First-principles data

At the r2SCAN+U level, LiTb2FeO6 (space group R-3) shows a formation energy of -2.7 eV per atom.
According to r2SCAN+U+rVV10, monoclinic Br6CrK2Sn (space group P21/c, no. 14) has a formation energy of -1.3 eV per atom.